Calculated properties

hybrid DFT (HSE06) run on CoGe2F6 in P-1, #2 finished: magnetic moment per atom = 0.33 μ_B/atom
DFT (r2SCAN) run on IrTiHf2O8 in C2/m, #12, -4.5% (001) biaxial strain, out-of-plane dimension fixed finished: magnetic moment per atom = 0.08 μ_B/atom
DFT (r2SCAN) run on CoRhCaP2 in I-4m2, #119, at 4 GPa finished: magnetic moment per atom = 0.23 μ_B/atom
DFT (PBEsol) run on CrPd2 in P21/m, +2.4% biaxial strain in the (001) plane finished: magnetic moment per atom = 0.00 μ_B/atom
WC run on Fe3Mn in P2/m, #10 finished: magnetic moment per atom = 1.74 μ_B/atom
DFT (LDA) run on MnK2Cl4Br2 in I4/mmm, #139, +2.4% [001] uniaxial strain, lateral dimensions fixed finished: magnetic moment per atom = 0.33 μ_B/atom
MS-B86bl run on GaNi2Co in P4/mmm, #123 finished: magnetic moment per atom = 0.54 μ_B/atom
rev-vdW-DF2 run on CoLiCl3 in Cmc2_1, #36, collinear AFM, moments changing sign from one (001) plane to the next finished: magnetic moment per atom = 0.00 μ_B/atom
DFT (r2SCAN) run on Al8Fe4La in I4/mmm, #139, at 5 GPa finished: magnetic moment per atom = 0.54 μ_B/atom
DFT (PBEsol) run on Ag6Co in R-3m, #166 finished: magnetic moment per atom = 0.24 μ_B/atom
hybrid DFT (HSE06) run on ordered AmOBr0.5Cl0.5 in P4mm, #99, +3% (100) biaxial strain, out-of-plane dimension fixed finished: magnetic moment per atom = 2.00 μ_B/atom
DFT (PBEsol) run on Mn6PdFe2 in C2/m, #12 (remark: not the ground state; doubtful) finished: magnetic moment per atom = 0.18 μ_B/atom
SCAN+rVV10 run on MnS5F in C2 finished: magnetic moment per atom = 0.52 μ_B/atom
DFT (PBEsol) run on V2ScO6 in C2/m, #12 finished: magnetic moment per atom = 0.11 μ_B/atom
PBEsol+SOC run on TaCr3Ag2S8 in R-3m, #166, uud spin arrangement finished: magnetic moment per atom = 0.21 μ_B/atom
DFT (PBEsol) run on Li2ScMnSe4 in P2/m finished: magnetic moment per atom = 0.50 μ_B/atom
DFT (LDA) run on Pt4CoAl5 in P4/mmm (remark: doubtful: the run may have ended in a false, metastable or unconverged electronic or spin state) finished: magnetic moment per atom = 0.04 μ_B/atom
DFT (PBEsol) run on Pt12CuMnTa2 in I4/mmm, #139 finished: magnetic moment per atom = 0.28 μ_B/atom
r2SCAN+rVV10 run on Cr2KF7 in Cmmm, #65, fixed KTi2F7 cell finished: magnetic moment per atom = 0.60 μ_B/atom
DFT (PBEsol) run on HfPdFeGa in I-4m2, +2.4% shear strain between [001] and [110] finished: magnetic moment per atom = 0.00 μ_B/atom
DFT (PBEsol) run on AgNi3 in Pm-3m, #221 finished: magnetic moment per atom = 0.37 μ_B/atom
DFT (r2SCAN) run on Pt4CoPd in Pmmm, #47 finished: magnetic moment per atom = 0.65 μ_B/atom
DFT (PBEsol) run on Cu3Co3C2 in R32, #155 finished: magnetic moment per atom = 0.13 μ_B/atom
RS-DDH run on CsK2MnSe4 in I-42m finished: magnetic moment per atom = 0.25 μ_B/atom